At the HSE06 level, BaIn₂P₂ (P6₃/mmc) shows a computed direct band gap of 0.79 eV.

According to HSE06, CuCd2InS4 (I-4) has a computed direct band gap of 1.49 eV.

At the HSE06 level, Cu₂F₂O (Fddd) shows a computed direct band gap of 4.14 eV, a ρ of 3.86 g/cm3 and a decomposition energy (negative if stable) of 19 meV/atom.

At the HSE06 level, AcO₄Ta (Pca2₁) shows a computed direct band gap of 4.98 eV.

According to HSE06, As₄Ga₂SnZn (I4̄2m) has a computed direct band gap of 0.95 eV and a computed energy gap including spin-orbit interaction of 0.83 eV.

At the r²SCAN level, O₅Sc₂Ti (Cmcm) shows a computed direct band gap of 3.74 eV.

At the HSE06 level, Li5B3C11F2 (P3) shows a computed direct band gap of 0.91 eV, a ρ of 1.54 g/cm3 and a decomposition energy (negative if stable) of 142 meV/atom.

At the HSE06 level, wurtzite beryllium monosulfide shows a computed direct band gap of 6.24 eV.

According to HSE06, P₄PtSi (P2₁/c) has a computed direct band gap of 1.05 eV and a computed energy gap including spin-orbit interaction of 0.43 eV.

According to r²SCAN, MoN₄Si (R3m) has a computed direct band gap of 2.25 eV.

According to r2SCANh, Rb2CuAl3Te6 (C2/c) has a computed direct band gap of 2.75 eV, a ρ of 4.36 g/cm3 and a decomposition energy (negative if stable) of -1 meV/atom.

According to HSE06, CsCuF₄O₂ (C2/m) has a computed direct band gap of 2.83 eV.

At the r2SCANh level, ZnGaAlSiAs4 (I-4) shows a computed direct band gap of 2.04 eV and a ρ of 4.61 g/cm3.

According to HSE06, Cs2Tl8Al10HfGe9O40 (P1) has a computed direct band gap of 4.91 eV, a ρ of 5.19 g/cm3 and a decomposition energy (negative if stable) of 15 meV/atom.

In the lab, CaRe2O8 (phase not stated) shows a density of 4.94 g/cm³. At the r2SCAN0 level, CaRe2O8 (P-3) shows a computed direct band gap of 7.01 eV, a ρ of 4.97 g/cm3 and a decomposition energy (negative if stable) of -163 meV/atom.

At the HSE06 level, Br₂NiPtS₂ (P3̄m1) shows a computed direct band gap of 1.90 eV.

According to r2SCAN+U, Cu₂Gd₂LaO₁₀SrTa (P1̄) has a computed direct band gap of 1.94 eV.

According to HSE06, Gd₃O₆Sc (Cmc2₁) has a computed direct band gap of 5.23 eV and a computed energy gap including spin-orbit interaction of 5.21 eV.

At the r2SCAN+U level, O₆TiV₂ (P4₂/mnm) shows a computed direct band gap of 0.78 eV.

According to HSE06, Ge₇S₃Sn₆Te₁₀ (R3) has a computed direct band gap of 0.81 eV.

At the HSE06 level, As₆BeZn₈ (P2₁) shows a computed direct band gap of 0.67 eV.

According to r2SCANh, CsLuO₄ (I4₁/a) has a computed direct band gap of 4.80 eV, a ρ of 5.66 g/cm3 and a decomposition energy (negative if stable) of 180 meV/atom.

According to r²SCAN, LiTiNbO5 (I4/m) (no spin) has a computed direct band gap of 2.85 eV.

At the HSE06 level, InTe₄Tl₃ (I4̄2m) shows a computed direct band gap of 0.84 eV.